DFT results

Crystal & Method & Remark & Energy penalty for substitutional occupancy by Ru relative to its most stable state there [eV] & Energy of the Ru_Rh–V_Rh pair relative to the most stable Ru state there [eV] & ΔE of the Ru interstitial or interstitialcy vs. the most stable Ru configuration there [eV] \\
\hline
Ru diffusion along the Σ3(112)[1-10] symmetric tilt GB in fcc Rh & DFT (r2SCAN) & this method missed its lab check & 0.00 & 1.50 & 2.58 \\